First-principles data

1. Zr2CSn MAX phase [P63/mmc]: DFT-PBEsol DOS within ~0.2 eV of E$_F$ 0.387 states/eV per atom
2. D022-TiGa$_3$(100) surface, film thickness 3.8 Å: DFT-PBE DOS within ~0.2 eV of E$_F$ 0.869 states/eV per atom
3. Ti$_4$CN(100) surface [No. 65], film thickness 14.1 Å: DFT-PBEsol DOS within ~0.2 eV of E$_F$ 0.769 states/eV per atom
4. Ta$_2$VC$_3$(001) surface [No. 71], film thickness 4.7 Å: DFT-r2SCAN DOS within ~0.2 eV of E$_F$ 0.690 states/eV per atom
5. Janus PtSSe [No. 156], freestanding sheet, 4L: DFT-r2SCAN (remark: doubtful) DOS within ~0.2 eV of E$_F$ 0.121 states/eV per atom
6. black As, freestanding sheet, 2L: PBE+D3(BJ) DOS within ~0.2 eV of E$_F$ 0.054 states/eV per atom
7. HfWC [P3m1], (11-20) surface, 7.7 Å film: DFT (LDA) DOS within ~0.2 eV of E$_F$ 0.711 states/eV per atom
8. Mn2RuPtP2 [Pmn21], (100) surface, 3.6 Å film: DFT-PBEsol DOS within ~0.2 eV of E$_F$ 0.738 states/eV per atom, DOS spin polarization near E$_F$ -5.44 %, largest atomic spin magnetic moment 3.579 μB
9. Li5In4 [P-3m1], (11-20) surface, 4.7 Å film: DFT-PBEsol DOS within ~0.2 eV of E$_F$ 0.298 states/eV per atom
10. L12 Ag$_3$In: r2SCAN+D4 DOS within ~0.2 eV of E$_F$ 0.295 states/eV per atom, average electron speed at the Fermi level 12.81 10⁵ m/s
11. Ni2In3 [P-3m1], (0001) surface, 5.4 Å film: DFT-PBE DOS within ~0.2 eV of E$_F$ 0.712 states/eV per atom
12. Li$_2$ZnSi$_3$(11$\bar{2}$0) surface [No. 156], film thickness 6.1 Å: DFT-PBE DOS within ~0.2 eV of E$_F$ 0.366 states/eV per atom
13. SrAg$_2$ [No. 74]: AM05 DOS within ~0.2 eV of E$_F$ 0.361 states/eV per atom
14. Sr$_2$CuO$_2$Br$_2$(100) surface [No. 139], film thickness 6.0 Å: DFT-PBE (remark: doubtful) DOS within ~0.2 eV of E$_F$ 0.590 states/eV per atom
15. TiAl$_4$(001) surface [No. 12], film thickness 10.2 Å: DFT (LDA) DOS within ~0.2 eV of E$_F$ 0.615 states/eV per atom
16. InGaSb$_2$ [No. 8]: DFT (LDA) DOS within ~0.2 eV of E$_F$ 0.391 states/eV per atom
17. Ru$_2$NiCu(11$\bar{2}$0) surface [No. 166], film thickness 5.2 Å: DFT-PBE DOS within ~0.2 eV of E$_F$ 1.798 states/eV per atom
18. MoN(10$\bar{1}$0) surface [No. 194], film thickness 7.4 Å: DFT-PBE DOS within ~0.2 eV of E$_F$ 0.634 states/eV per atom
19. δ′-Ti2N [I41/amd]: DFT-r2SCAN DOS within ~0.2 eV of E$_F$ 0.415 states/eV per atom
20. Co$_2$AgCu$_4$ [No. 12]: vdW-DF-C09 DOS within ~0.2 eV of E$_F$ 0.823 states/eV per atom, DOS spin polarization near E$_F$ -64.53 %, largest atomic spin magnetic moment 1.610 μB
21. Ag$_3$O$_4$(010) surface [No. 14], film thickness 4.6 Å: PBE+D3(BJ) DOS within ~0.2 eV of E$_F$ 0.870 states/eV per atom
22. Ga$_2$CO(11$\bar{2}$0) surface [No. 156], film thickness 8.3 Å: WC (remark: doubtful) DOS within ~0.2 eV of E$_F$ 0.091 states/eV per atom
23. MgCu$_2$SnSe$_4$(100) surface [No. 12], film thickness 12.6 Å: DFT-PBE DOS within ~0.2 eV of E$_F$ 0.393 states/eV per atom
24. HfTiN$_2$(110) surface [No. 123], film thickness 4.4 Å: DFT-PBEsol DOS within ~0.2 eV of E$_F$ 0.520 states/eV per atom
25. SrSnP, (100)-oriented slab, film thickness ~9 Å, plane indexed on the ordered lattice: PBE+SOC DOS within ~0.2 eV of E$_F$ 0.325 states/eV per atom
26. TiNbSi$_4$(010) surface [No. 11], film thickness 5.4 Å: DFT-PBE DOS within ~0.2 eV of E$_F$ 0.488 states/eV per atom
27. MnP [Pnma], (001) surface, 5.8 Å film: DFT-PBEsol (remark: doubtful) DOS within ~0.2 eV of E$_F$ 1.347 states/eV per atom
28. hexagonal TaSi$_2$(0001) surface, film thickness 10.9 Å: DFT (LDA) DOS within ~0.2 eV of E$_F$ 0.692 states/eV per atom
29. CrWB$_2$(010) surface [No. 38], film thickness 9.1 Å: DFT (LDA) (remark: doubtful) DOS within ~0.2 eV of E$_F$ 0.631 states/eV per atom
30. CrMo3C2N2 [P-6m2], (11-20) surface, 7.1 Å film: DFT-PBEsol (remark: doubtful) DOS within ~0.2 eV of E$_F$ 0.590 states/eV per atom
31. ThCr2Si2-type LaCo$_2$P$_2$(101) surface, film thickness 7.1 Å: DFT-PBEsol DOS within ~0.2 eV of E$_F$ 0.611 states/eV per atom, largest atomic spin magnetic moment 0.000 μB
32. NiSi, (001)-oriented slab, roughly 8 Å in thickness, outermost Si sites occupied by Ge: WC DOS within ~0.2 eV of E$_F$ 0.395 states/eV per atom